Calculated properties

a calculation of effective masses (r2SCAN on HSE06's structure, without spin-orbit coupling) predicts that Li10SiP2S12 in P4_2mc, no. 105 has a holes' distance to the next band at their edge of 0.11 eV.
DD-RSH-CAM with spin-orbit coupling gives SrTeO4 (strontium tellurate) in Pbcn, no. 60 a calculated excess of the least direct gap over the band gap by DD-RSH-CAM of 0.01 eV.
HSE06+D3 predicts that HgC2S2O6F6 in R-3 has a calculated band gap of 5.28 eV.
r²SCAN gives DyIrSi in Pnma a density of 11.92 g/cm³, an energy above competing phases of -23 meV/atom and a states at Fermi level of 0.34 per eV per atom.
r²SCAN gives Fe3Pt4Ga in Pmmm, no. 47 a shear modulus of 74 GPa and a Young's modulus of 199 GPa.
r2SCAN+rVV10 gives a (100)-oriented N6SO2 surface in C2/c, no. 15 a surface energy of 0.08 J/m².
r2SCAN+rVV10 gives Li4Hf3S8 in R-3m an energy of formation of -1.68 eV per atom.
r²SCAN predicts that ilmenite-type magnesium metastannate in R-3, no. 148 has a change of the gap with temperature near 300 K at a fixed lattice, with r2SCAN's phonons of -0.677 meV/K.
r2SCANh gives Ca8Ge7VO24 in P-1 a calculated band gap of 2.16 eV.
r2SCAN+rVV10 predicts that Y5Ag2Sb in I4/mcm, no. 140 has a calculated band gap of 0.00 eV.
HSE06+D3 predicts that K4BeAs2 in R-3m, no. 166 has a net moment of 0.00 μB per atom.
r2SCAN, against HSE06's band edges predicts that fluorine at an interstitial site in YTa7O19 (yttrium heptatantalate) in P-6c2, no. 188 has a defect's donor level, below the conduction-band bottom of 2.99 eV, a defect's acceptor level, above the valence-band top of 1.81 eV and a defect's deepest level, from the nearer band edge of 1.81 eV.
r²SCAN gives Mg4CdS5 in I-4m2, no. 119 a binding energy of a hydrogen-like donor of 100.1 meV, an orbital radius of a hydrogen-like donor of 10.8 Å and a static permittivity that screens a point charge of 6.7.
r2SCAN+rVV10 gives Ga7BN8 in Cm an energy of formation of -0.67 eV per atom.
HSE06 gives ZnInAlSe4 in I-4, no. 82 a calculated least direct gap of 2.47 eV.
the study of adsorption in HSE06 (starting from r2SCAN's structures) predicts that a (201)-oriented Rh5Al2As surface in Pbam, no. 55 has an adsorption energy of H by HSE06 of -0.91 eV, an adsorption energy of CO by HSE06 of -2.17 eV and an adsorption energy of H less that of CO by HSE06 of 1.26 eV.